compound; space group; case; theory; IP [eV]
MgFeAlO4(1 0 0) surface; P4122; outermost layer half a plane of Fe, subsurface 2 O, from the bulk band edges; HSE06 hybrid DFT; 6.65
hexagonal BaAl2O4(0001) surface; P63; outermost layer 4 Al, subsurface 3 O, from the bulk band edges; HSE06 hybrid DFT; 7.38
K3LiP2O7(0 0 1) surface; C2221; outermost layer half a plane of K, subsurface O, from the bulk band edges; HSE06 hybrid DFT; 5.96
ordered Mg0.25Zn0.75S(0 1 0) surface; Pm; outermost layer MgZnS2, subsurface Zn2S2, from the bulk band edges; HSE06 hybrid DFT; 6.59
ordered In0.25Al0.75Sb(1 1 0) surface; P-43m; outermost layer InAlSb2, subsurface Al2Sb2, from the bulk band edges; HSE06 hybrid DFT; 5.11
BaAl2Se4(0 1 1) surface; Cccm; outermost layer 2 Se, subsurface BaAl2, from the bulk band edges; r2SCAN+rVV10; 6.38
SrSnS3(0 0 1) surface; Pnma; outermost layer S, subsurface Sn, from the bulk band edges; r2SCAN meta-GGA; 7.02
columbite CoNb2O6(0 1 0) surface; -; outermost layer 6 O, subsurface Co, from the bulk band edges; HSE06 hybrid DFT; 7.96
stannite-type Cu2MnSnSe4(1 0 3) surface; -; outermost layer Se, subsurface Mn, from the bulk band edges; HSE06 hybrid DFT; 6.01
SrCa(CO3)2; Pmc21; (010) surface, ending in O over 2 O, from the bulk band edges; HSE06 hybrid DFT; 7.13
YAgTeS(10-14) surface; R-3m; outermost layer S, subsurface Ag, from the bulk band edges; r2SCAN+rVV10; 5.25
Mg6Sn2Ge(1 1 0) surface; Immm; outermost layer 3 Mg, subsurface Sn2Ge, from the bulk band edges; r2SCAN meta-GGA; 3.22